Calculated properties

r2SCAN+U run on triclinic Cs16Li16Co7O28(PO4) (space group P1, #1) finished: ρ = 4.46 g/cm^3, decomposition energy (negative if stable) = 17 meV/atom
r²SCAN run on monoclinic NaSr6O6(O2) (space group Cm, #8) finished: ρ = 4.54 g/cm^3, decomposition energy (negative if stable) = 48 meV/atom, cohesive energy per atom = 4.82 eV/atom
r²SCAN run on M-type GdTaO4 (space group C2/c) finished: ρ = 8.81 g/cm^3, decomposition energy (negative if stable) = -58 meV/atom, cohesive energy per atom = 7.40 eV/atom
r²SCAN run on spinel Mg2SiO4 finished: ρ = 3.58 g/cm^3, decomposition energy (negative if stable) = 53 meV/atom, cohesive energy per atom = 5.80 eV/atom [experimental value: density 3.559 g/cm³ (γ, ringwoodite, spinel, 298 K)]
r2SCAN+rVV10 run on triclinic Mn4O4(HF)2(H5O2)(OH)4F5 (space group P-1, #2) finished: ρ = 3.07 g/cm^3, decomposition energy (negative if stable) = 60 meV/atom, cohesive energy per atom = 4.02 eV/atom
r2SCAN+rVV10 run on GdSc22CrTe12S24 (space group Pmm2) finished: ρ = 3.90 g/cm^3, decomposition energy (negative if stable) = 43 meV/atom, cohesive energy per atom = 5.29 eV/atom
r2SCAN+U run on rhombohedral Cr3MoO6 (space group R3, #146) finished: ρ = 5.63 g/cm^3, decomposition energy (negative if stable) = 15 meV/atom
r²SCAN run on cubic Ca3GaO (space group Pm-3m, #221) finished: ρ = 3.15 g/cm^3, decomposition energy (negative if stable) = 14 meV/atom, cohesive energy per atom = 3.90 eV/atom, total DOS at the Fermi energy = 0.31 per eV per atom
r²SCAN run on cubic BeTe (space group F-43m, #216) finished: ρ = 5.01 g/cm^3, cohesive energy per atom = 3.50 eV/atom [experimental value: density 5.09 g/cm³ (zincblende, calculated density), cohesive energy 661 kJ/mol (heats of formation)]
r²SCAN run on rhombohedral PdAl2 (space group R3, #146), no spin finished: ρ = 5.48 g/cm^3, cohesive energy per atom = 4.42 eV/atom, total DOS at the Fermi energy = 0.19 per eV per atom
r²SCAN run on tetragonal CoGa2 (space group P4/mmm, #123) finished: ρ = 7.52 g/cm^3, decomposition energy (negative if stable) = -16 meV/atom, cohesive energy per atom = 3.67 eV/atom, total DOS at the Fermi energy = 0.52 per eV per atom
r²SCAN run on monoclinic Ca2La3N4 (space group C2/m, #12) finished: ρ = 5.13 g/cm^3, cohesive energy per atom = 5.20 eV/atom, total DOS at the Fermi energy = 0.11 per eV per atom